Calculated properties

formula & symmetry & case & method & specific surface energy [J m-2] \\
\hline
WSnF₅ & C2/c, No. 15 & (100)-oriented surface, 8.4 Å slab & PET-MAD-S 1.6 (machine-learned potential) & -0.05 \\
CoPt₄Ni₄ & I4/mmm, No. 139 & (100)-oriented surface, 15.8 Å slab & EAM (force field) & 2.77 \\